H-terminated Ge(110) except at the reaction site, reaction GeH3Cl(g) → GeH3* + Cl* (dissociative adsorption) at two bonded surface atoms (bare Ge and bare Ge), 1.36 nm² cell | transition-state theory on r²SCAN+rVV10 (remark: this method missed its lab check on barriers) | log10(rate/s⁻¹) per free site from the gas at 1 Torr, 300 °C: 1.7 | log10(rate/s⁻¹) per free site from the gas at 1 Torr, 400 °C: 1.7 | log10(rate/s⁻¹) per free site from the gas at 1 Torr, 500 °C: 1.7 | log₁₀ of the first-order rate constant for reaction from the adsorbed state, in s⁻¹, at 300 °C: 8.8 | log₁₀ of the first-order rate constant for reaction from the adsorbed state, in s⁻¹, at 400 °C: 9.3 | log₁₀ of the first-order rate constant for reaction from the adsorbed state, in s⁻¹, at 500 °C: 9.6
(111) surface of silicon with one H atop every top-layer Si atom, etch step Cl2(g) → Cl (on a further Si) + Cl (on its neighbour Si), with the surface's Si-Si and Si-Si parted, and Si-H formed (the first reaction of Cl2 near the Si-Si back bond of (*Si)3SiH), 1.15 nm² cell | transition-state theory on HSE06-D3(BJ)//r²SCAN+rVV10 (remark: r2SCAN+rVV10 missed its lab check on barriers; another bond may react more easily; its electronic state is in doubt) | log10(rate/s⁻¹) per free site, from the gas at 1 Torr and 25 °C: -8.6 | log10(rate/s⁻¹) per free site, from the gas at 1 Torr and 250 °C: -3.9 | log10(rate/s⁻¹) per free site, from the gas at 1 Torr and 600 °C: -1.2 | log10 of the first-order rate constant in s⁻¹ for reaction of the adsorbed reactant at 25 °C: -2.1 | log10 of the first-order rate constant in s⁻¹ for reaction of the adsorbed reactant at 250 °C: 4.0
bare GaAs(111)A-(2×2), reaction Si2H6(g) → SiH3* + SiH3* (dissociative adsorption; SiH3 goes to the Ga atom and SiH3 to the As atom) at two bonded surface atoms (bare Ga and bare As), 1.66 nm² cell | transition-state theory on RPBE//r²SCAN+rVV10 (remark: r2SCAN+rVV10 missed its lab check on barriers) | log10(rate/s⁻¹) per free site from the gas at 1 Torr, 400 °C: -14.5 | log10(rate/s⁻¹) per free site from the gas at 1 Torr, 550 °C: -11.6 | log10(rate/s⁻¹) per free site from the gas at 1 Torr, 700 °C: -9.5
clean AlN(000-1)-2×2 with Al adatoms, reaction C3H8(g) → CH(CH3)2* + H* (dissociative adsorption; CH(CH3)2 goes to the Al adatom and H to the N rest atom) at an adatom and the nearest rest atom (bare Al and bare N), 1.00 nm² cell | transition-state theory on r²SCAN+rVV10 (remark: this method missed its lab check on barriers) | log10(rate/s⁻¹) per free site from the gas at 1 Torr, 1100 °C: 0.3 | log10(rate/s⁻¹) per free site from the gas at 1 Torr, 1350 °C: 0.6 | log10(rate/s⁻¹) per free site from the gas at 1 Torr, 1600 °C: 0.9 | log₁₀ of the first-order rate constant for reaction from the adsorbed state, in s⁻¹, at 1100 °C: 9.0 | log₁₀ of the first-order rate constant for reaction from the adsorbed state, in s⁻¹, at 1350 °C: 9.6 | log₁₀ of the first-order rate constant for reaction from the adsorbed state, in s⁻¹, at 1600 °C: 10.0
β-Si<sub>3</sub>N<sub>4</sub>(0001) surface with 6.0 NH<sub>2</sub> and 6.0 NH groups per nm², etch step (*N)2(*NH)SiF + HF(g) → (*N)2SiF2···*NH2 (HF adding across the Si-N back bond (to *NH)), 1.50 nm² cell | transition-state theory on r²SCAN+rVV10 (remark: this method missed its lab check on barriers) | log10(rate/s⁻¹) per free site, from the gas at 1 Torr and 250 °C: -3.7 | log10(rate/s⁻¹) per free site, from the gas at 1 Torr and 600 °C: -1.3 | log10 of the first-order rate constant in s⁻¹ for reaction of the adsorbed reactant at 25 °C: -11.6 | log10 of the first-order rate constant in s⁻¹ for reaction of the adsorbed reactant at 250 °C: -1.3 | log10 of the first-order rate constant in s⁻¹ for reaction of the adsorbed reactant at 600 °C: 4.2
GaN(0001)-(2×2)-Ga_ad, clean surface, reaction SiH2Cl2(g) → SiH2Cl* + Cl* (dissociative adsorption; SiH2Cl goes to the Ga adatom and Cl to the Ga rest atom) at an adatom and the nearest rest atom (bare Ga and bare Ga), 1.05 nm² cell | transition-state theory on HSE06-D3(BJ)//r²SCAN+rVV10 (remark: r2SCAN+rVV10 missed its lab check on barriers) | log10(rate/s⁻¹) per free site from the gas at 1 Torr, 900 °C: 4.5 | log10(rate/s⁻¹) per free site from the gas at 1 Torr, 1100 °C: 4.1
β-ZrF<sub>4</sub> (100) facet, ligand transfer F* + B(CH3)3 → CH3* + BF(CH3)2, which hands CH3 to a top Zr atom (originally bonded to 6 F), 1.54 nm² cell | transition-state theory on r²SCAN+rVV10 (remark: this method missed its lab check on barriers; a lower path may exist; the products lie above the transition state) | log10(rate/s⁻¹) per free site, from the gas at 1 Torr and 150 °C: -2.8 | log10(rate/s⁻¹) per free site, from the gas at 1 Torr and 250 °C: -2.4 | log10(rate/s⁻¹) per free site, from the gas at 1 Torr and 350 °C: -2.1 | log10 of the first-order rate constant in s⁻¹ for reaction of the adsorbed reactant at 150 °C: 5.4 | log10 of the first-order rate constant in s⁻¹ for reaction of the adsorbed reactant at 250 °C: 6.4 | log10 of the first-order rate constant in s⁻¹ for reaction of the adsorbed reactant at 350 °C: 7.1
bare zinc-blende ZnS(110), etch step CCl4(g) → CCl3 (near the surface, with no covalent bond to it) + Cl (on 1 Zn), where the CCl3 is held as a cation (CCl4 breaking its C-Cl bond), 1.22 nm² cell | transition-state theory on RPBE//r²SCAN+rVV10 (remark: not checked against measurements; the saddle may be that of another motion) | log10(rate/s⁻¹) per free site, from the gas at 1 Torr and 25 °C: -21.7 | log10(rate/s⁻¹) per free site, from the gas at 1 Torr and 250 °C: -11.3 | log10(rate/s⁻¹) per free site, from the gas at 1 Torr and 600 °C: -5.6
α-quartz SiO<sub>2</sub>(0001) carrying 9.7 geminal silanols per nm² of surface, reaction O-H* + AlMe3 → O-AlMe2* + CH4 (first ligand exchange), 1.44 nm² cell | transition-state theory on RPBE//r²SCAN+rVV10 (remark: r2SCAN+rVV10 missed its lab check on barriers) | log10(rate/s⁻¹) per free site from the gas at 1 Torr, 100 °C: -7.0 | log10(rate/s⁻¹) per free site from the gas at 1 Torr, 200 °C: -5.7 | log10(rate/s⁻¹) per free site from the gas at 1 Torr, 300 °C: -4.9 | log10(rate/s⁻¹) per free site from the gas at 1 Torr, 400 °C: -4.3
Si0.5Ge0.5(100), with OH on each dimer's Si and H on its Ge, on alternate sides of the row, reaction O-H* + AlMe3 → O-AlMe2* + CH4 (first ligand exchange), 1.22 nm² cell | transition-state theory on RPBE//r²SCAN+rVV10 (remark: r2SCAN+rVV10 missed its lab check on barriers; one random arrangement of the alloy) | log10(rate/s⁻¹) per free site from the gas at 1 Torr, 400 °C: -3.1 | log₁₀ of the first-order rate constant for reaction from the adsorbed state, in s⁻¹, at 100 °C: 8.0
clean m-ZrO<sub>2</sub>(001), etch step SF6(g) → F (on 2 Zr) + SF5 (on 1 O and 1 Zr) (SF6 breaking its S-F bond), 1.07 nm² cell | transition-state theory on rev-vdW-DF2//r²SCAN+rVV10 (remark: not checked against measurements; a lower path may exist; the surface is metastable, as it has a lower form) | log10(rate/s⁻¹) per free site, from the gas at 1 Torr and 25 °C: -7.5 | log10(rate/s⁻¹) per free site, from the gas at 1 Torr and 250 °C: -2.7 | log10(rate/s⁻¹) per free site, from the gas at 1 Torr and 600 °C: 0.1 | log10 of the first-order rate constant in s⁻¹ for reaction of the adsorbed reactant at 25 °C: -0.2 | log10 of the first-order rate constant in s⁻¹ for reaction of the adsorbed reactant at 250 °C: 5.8 | log10 of the first-order rate constant in s⁻¹ for reaction of the adsorbed reactant at 600 °C: 9.1
hydroxylated wurtzite ZnO(0001) (5.6 bridging OH nm⁻²), reaction O-In(acac)2* + H2O → O-In(OH)(acac)* + Hacac (co-reactant's ligand exchange; following O-H* + In(acac)3 → O-In(acac)2* + Hacac; the grafted In is bonded to one O and one OH of the surface), 1.08 nm² cell | transition-state theory on rev-vdW-DF2//r²SCAN+rVV10 (remark: r2SCAN+rVV10 missed its lab check on barriers; a lower path may exist; the polar slab has an unscreened field; the products lie above the transition state) | log10(rate/s⁻¹) per free site from the gas at 1 Torr, 200 °C: 2.7 | log10(rate/s⁻¹) per free site from the gas at 1 Torr, 300 °C: 2.5 | log10(rate/s⁻¹) per free site from the gas at 1 Torr, 400 °C: 2.4 | log10(k/s⁻¹) from an intermediate at 100 °C: 1.9 | log10(k/s⁻¹) from an intermediate at 200 °C: 4.3 | log10(k/s⁻¹) from an intermediate at 300 °C: 5.9
hydroxylated Al<sub>2</sub>O<sub>3</sub>(0001) of the α phase, with 15.3 bridging OH groups per nm², reaction O-Ti(OiPr)3* + H2O → O-Ti(OH)(OiPr)2* + iPrOH (co-reactant's ligand exchange; following O-H* + Ti(OiPr)4 → O-Ti(OiPr)3* + iPrOH; the grafted Ti is bonded to one O and two OH of the surface), 1.37 nm² cell | transition-state theory on r²SCAN+rVV10 (remark: this method missed its lab check on barriers) | log10(r/s⁻¹) per free site from the gas at 1 Torr and 100 °C: -2.0 | log10(r/s⁻¹) per free site from the gas at 1 Torr and 200 °C: -1.2 | log10(r/s⁻¹) per free site from the gas at 1 Torr and 300 °C: -0.7 | log10(r/s⁻¹) per free site from the gas at 1 Torr and 400 °C: -0.4 | log10 of the first-order rate constant in s⁻¹ for barrier crossing from the adsorbed state at 100 °C: -1.4 | log10 of the first-order rate constant in s⁻¹ for barrier crossing from the adsorbed state at 200 °C: 1.5
NH<sub>2</sub>/OH/NH-terminated a-Si<sub>2</sub>N<sub>2</sub>O (1.7, 3.4 and 3.4 groups/nm², respectively), etch step (*NH)2(*O)SiF + HCl(g) → (*NH)(*O)SiClF + *NH2 (HCl breaking the Si-N back bond), at the Si that starts bonded to F at 1.59, O at 1.64, N at 1.69 and N at 1.71 Å, whose 1.71 Å bond breaks, 1.18 nm² cell | transition-state theory on r²SCAN+rVV10 (remark: this method missed its lab check on barriers; a higher saddle may lie on the way; its edge-sharing tetrahedra may be unusually reactive; one patch of a glass that a learned potential made; one site of one small amorphous model; the saddle covers only a later part of the step; the surface is metastable, as it has a lower form) | log10(r/s⁻¹) for barrier crossing per vacant site from the gas at 1 Torr and 250 °C: -0.8 | log10(r/s⁻¹) for barrier crossing per vacant site from the gas at 1 Torr and 600 °C: 0.3
AlSb(110) surface without adsorbates, reaction AsH3(g) → AsH2* + H* (dissociative adsorption; AsH2 goes to the Al atom and H to the Sb atom) at two bonded surface atoms (bare Al and bare Sb), 1.61 nm² cell | transition-state theory on rev-vdW-DF2//r²SCAN+rVV10 (remark: r2SCAN+rVV10 missed its lab check on barriers; a higher saddle may lie on the way) | log10(rate/s⁻¹) per free site from the gas at 1 Torr, 400 °C: 0.9 | log10(rate/s⁻¹) per free site from the gas at 1 Torr, 550 °C: 1.3 | log10(rate/s⁻¹) per free site from the gas at 1 Torr, 700 °C: 1.6 | log₁₀ of the first-order rate constant for reaction from the adsorbed state, in s⁻¹, at 400 °C: 6.7 | log₁₀ of the first-order rate constant for reaction from the adsorbed state, in s⁻¹, at 550 °C: 7.8 | log₁₀ of the first-order rate constant for reaction from the adsorbed state, in s⁻¹, at 700 °C: 8.5
clean InN(0001)-2×2 with In adatoms, reaction PH3(g) → PH2* + H* (dissociative adsorption; PH2 goes to the In rest atom and H to the In adatom) at an adatom and the nearest rest atom (bare In and bare In), 1.30 nm² cell | transition-state theory on HSE06-D3(BJ)//r²SCAN+rVV10 (remark: r2SCAN+rVV10 missed its lab check on barriers; its electronic state is in doubt) | log10(rate/s⁻¹) per free site from the gas at 1 Torr, 550 °C: 4.7 | log10(rate/s⁻¹) per free site from the gas at 1 Torr, 700 °C: 4.4